DFT results

## dissociation of adsorbed Hacac into adsorbed acac and H on Ru(10-11), Hacac: acetylacetone (enol), acac: acetylacetonate
harmonic transition-state theory on r2SCAN+rVV10//rev-vdW-DF2 results
remark: the same calculation in rev-vdW-DF2 missed its lab check on barriers
log10 of the forward rate coefficient in s⁻¹ at 200 °C: 8.8
log10 of the forward rate coefficient in s⁻¹ at 300 °C: 9.6
log10 of the forward rate coefficient in s⁻¹ at 400 °C: 10.2
log10 of the reverse reaction rate per site in s⁻¹ at unit coverages and 300 °C: -0.2
log10 of the reactive sticking coefficient at 300 °C: 0.0

## decomposition of chemisorbed NO into nitrogen and oxygen adatoms on Mo(110) pre-covered with 10.7 oxygen atoms per nm², supercell area of 1.12 nm²
harmonic transition-state theory on rev-vdW-DF2 results
remark: this method missed its lab check on clean surfaces' barriers; the layer rearranges into a higher form than its reference, and a lower one may exist; the layer has a lower arrangement that the search missed; the barrier may be too high, as the path starts above the reactants' lowest state; no saddle was found on the path
log10 of the forward rate coefficient in s⁻¹ at 200 °C: 9.1
log10 of the forward rate coefficient in s⁻¹ at 300 °C: 9.9
log10 of the forward rate coefficient in s⁻¹ at 400 °C: 10.4
log10 of the reverse reaction rate per site in s⁻¹ at unit coverages and 300 °C: -17.9